At the r2SCAN ΔSCF on r2SCAN+rVV10 geometries level, a surface Zn atom (bonded to 4 O; 1.3 Å below the adsorbate-free surface's top heavy atom; one of 3 alike) beside reacted ZnEt2 (split into C2H5Zn (on O) and C2H5 (on Zn)) on ZnO(0001) (wurtzite, hydroxylated, 5.6 bridging OH/nm²) (adsorbate coverage of 0.92 per nm²) (remark: its lab check passed, but had no case like this; the slab has an unscreened polarization field; other products may be lower) shows a final-state component of the Zn 2p3/2 CLS (referenced to the substrate line) of 0.21 eV.